Simulation summary

r²SCAN run on Ni4Al [I4/m] finished: B0 = 201 GPa
r²SCAN run on trimanganese silicide (Mn3Si) [I4/mmm] finished: B0 = 150 GPa
r²SCAN run on Rb2B12H12 [Fm-3] finished: B0 = 12 GPa
r²SCAN run on Ti8ON7 [Fm-3m] finished: B0 = 284 GPa
r²SCAN run on titanium niobium carbide Ti2Nb2C3 [C2/m] finished: B0 = 220 GPa
r²SCAN run on Li2BaSe2 [P-3m1] finished: B0 = 35 GPa
r²SCAN run on dimolybdenum trisulfide (Mo2S3) [P2_1/m] finished: B0 = 105 GPa
r2SCAN+rVV10 run on lithium zinc tin telluride Li2ZnSnTe4 [I-42m] finished: B0 = 31 GPa